First-principles data

Formula  Space group  Theory  Calculated functional's gap in the chalcopyrite form [eV]
rhombohedral Ag1 La1 O2  #166  the relaxation of a second structure type (r²SCAN)  1.21
rhombohedral Na1 Sc1 Se2  #166  the relaxation of a second structure type (r²SCAN)  2.96